Computed values

Crystal, Symmetry, Case, Theory, Theoretical smallest direct gap [eV]
AgLi2IrH6, P-3m1, +0.5% biaxial strain in the (0001) plane, PBEsol, 2.363
cubic Cd6 O8 Ti1, Fm-3m, under an applied pressure of 2 GPa, HSE06, 1.682
rhombohedral ordered Mg0.5Zn0.5Se, R3m, "biaxially strained by +2.4% in the (10-10) plane, cell otherwise fixed", GW (G₀W₀@PBEsol), 2.413
triclinic C38H52N2Se2, P-1, -, HISS, 2.549